Calculated properties

PbSiF6 (R-3, #148), +0.5% biaxial strain in the (10-10) plane
functional: HSE06@PBE
calculated minimum direct energy gap: 7.401 eV

AlCu (R-3m, #166)
functional: PW91
lowest zone-centre optic mode frequency (negative when imaginary): 174.7 cm⁻¹

PtAgCu2 (P2/m, #10), -1% biaxial strain in the (001) plane
functional: GGA-PBE
density of states within about 0.2 eV of the Fermi energy: 0.346 states/eV per atom
average band velocity magnitude at EF: 7.216 10⁵ m/s

SnGe (P63mc, #186), +1.6% uniaxial strain along [11-20], other dimensions held
functional: PET-OMat-S (machine-learned potential)
remark: without LO-TO splitting
highest phonon wavenumber at q = 0 (without LO–TO splitting): 218 cm⁻¹

In3PAs2 (C2, #5), C2 order with 50% unlike pairs
functional: r²SCAN
volume per atom: 27.5 Å3/atom

InGa3O6 (Cm, #8), -1% biaxial strain in the (010) plane
functional: PET-OMat-S (machine-learned potential)
strain energy: 2.139 meV atom⁻¹
average in-plane normal stress (+ tensile, − compressive): -2.874 GPa

ScGaN2 (R-3m, #166)
functional: SevenNet-0 (machine-learned potential)
bulk elastic modulus: 206 GPa

NaBiO2 (R-3m)
functional: SevenNet-0 (machine-learned potential)
C44: 22.08 GPa
polycrystalline Poisson's ratio ν (Hill average): 0.288
polycrystalline P-wave velocity: 3.791 km s⁻¹
isotropic aggregate VS: 2.069 km s⁻¹
θD from elastic constants: 275.1 K